First-principles data

According to DFT-HSE06, Lu$_{2}$TiO$_{5}$ (#40) has a calculated band gap of 5.01 eV.

According to HSE06+D3, Al2GeTe (I-42d) has a calculated smallest direct gap of 1.56 eV, a calculated band gap in the presence of spin-orbit coupling of 1.40 eV, a theoretical density of 4.10 g/cm³ and a formation energy with respect to competing phases of 25 meV/atom.

According to r²SCAN+rVV10, O3-LiCrO$_{2}$ has an elastic shear modulus of 90 GPa and a Young's modulus (Y) of 223 GPa.

At the r²SCAN+rVV10 level, YMg$_{3}$Ni (#11) shows an elastic shear modulus of 22 GPa and a Young's modulus (Y) of 57 GPa.

At the r²SCAN+rVV10 level, Na$_{4}$SiO$_{4}$ (#2) shows a calculated band gap of 3.93 eV.

At the DFT-r2SCAN level, MgZnGe (#129) shows a theoretical density of 5.01 g/cm³, a formation energy with respect to competing phases of 61 meV/atom, an E$_{coh}$ per atom of 2.47 eV per atom and an electronic density of states at the Fermi level N(E$_{F}$) of 0.22 per eV per atom.

According to DFT-r2SCAN, Sc3TcGa2 (P-3m1) has an area-weighted mean surface energy from the Wulff construction of 1.79 J m⁻², a relative area of the most exposed facet family in the Wulff construction of 19 %, a flatness of the Wulff construction of 1.01, an elongation of the Wulff shape of 1, a sphericity of the equilibrium crystal shape of 0.97 and an E$_{f}$ of a 5 nm nanoparticle of -0.381 eV per atom.

According to DFT-r2SCAN, the (21-31) face of Ti$_{3}$Nb$_{2}$Ga$_{3}$ (#193) has a surface energy γ of 2.21 J m⁻².

According to DFT-r2SCAN, the (110) face of WSi (#198) (slab: large) has a r2SCAN-calculated fluorine adsorption energy ΔE_F of -1.364 eV.

According to DFT-r2SCAN, Ca2Mg2P3 (C2/m) has a theoretical density of 2.42 g/cm³, a formation energy with respect to competing phases of 50 meV/atom and an E$_{coh}$ per atom of 3.68 eV per atom.

At the r²SCAN+rVV10 level, the (001) surface of HgIn2Se3 (Pmma) shows a surface energy γ of 0.24 J m⁻².

According to DFT-HSE06, alpha-TiNBr (Pmmn) has a calculated smallest direct gap of 1.60 eV and a calculated band gap in the presence of spin-orbit coupling of 1.60 eV.

At the DFT-r2SCAN level, Y$_{3}$Ni$_{6}$Ge$_{5}$ (#71) shows a ΔH$_{f}$ of -0.65 eV per atom.

At the DFT-r2SCAN level, YMgRhIn$_{3}$ (#51) shows a bulk modulus of 81 GPa.

According to r²SCAN+rVV10, Mg$_{2}$Ga$_{2}$O$_{5}$ (#46) has a theoretical density of 4.85 g/cm³, a formation energy with respect to competing phases of 152 meV/atom and an E$_{coh}$ per atom of 5.09 eV per atom.

At the DFT-PBEsol level, Y$_{2}$V$_{2}$O$_{7}$ (#119) shows a largest local moment of 0.78 μ_B, a saturation magnetization of 0.19 T, a magnitude of the spin polarisation P at the Fermi energy of 100 % and an energy of the lowest non-ferromagnetic order relative to the ferromagnetic state of 19 meV per magnetic atom.

At the DFT-r2SCAN level, Cd$_{2}$SiTe$_{4}$ (#121) shows a volume of 34.9 A^3/atom.

According to DFT-r2SCAN, FeSn2 (I4/mcm) has a bulk modulus of 81 GPa.

According to the study of doping limits (r²SCAN, against HSE06's band edges), Cu2InGaO4 (P-3m1) has an E$_{CBM}$ − E$_{pin}$ for n-type doping of 0.77 eV, a p-type doping limit above the VBM of -0.45 eV and a lower of the two doping limits, each measured into the gap from its band edge of -0.45 eV.

At the DFT-r2SCAN level, the (011) surface of Y3Cu11 (Immm) (remark: on (011), C next to Y, H to Cu and Y) shows a ΔE‡_diss(CH$_{4}$*, r²SCAN) of 1.19 eV, an E$_{a}$(CH$_{4}$(g) dissociative adsorption, r2SCAN) of 1.027 eV and an E$_{TS}$(CH$_{4}$ dissociation, r²SCAN) of 1.03 eV.

According to DFT-r2SCAN, wollastonite (CaSiO$_{3}$) (#2) has a hole polaron level above the VBM of 2.56 eV and an energy gain upon hole self-trapping of 1.133 eV.

At the DFT-r2SCAN level, Sc$_{2}$OsSn (#123) shows an elastic shear modulus of 46 GPa and a Young's modulus (Y) of 119 GPa.

According to DFT-HSE06, Hg2CdZnS4 (I-42m) has a calculated smallest direct gap of 1.37 eV and a calculated band gap in the presence of spin-orbit coupling of 1.36 eV.

At the r²SCAN+DMFT at 600 K with a fixed double counting level, Fe6Ge2B (P-62m) (double counting: fixed, kelvin: 600) shows a magnetic-ion character at the poorer band edge in DMFT, set to 0 if gapless or if a wide band determines the gap of 0.00 %.